Simulation summary

| Crystal | Symmetry | System | Functional | Result | expt. |
|---|---|---|---|---|---|
| MnFe4 | R-3m | (0001) surface, 8.0 Å film | hybrid DFT (HSE06) | magnetization M 3.0 μB/atom | - |
| CdTe | Pbca | (001) surface, 8.0 Å film | DFT (PBEsol) | electron affinity 3.8 eV | CdTe (cubic, F-43m): electron affinity 4.4 eV |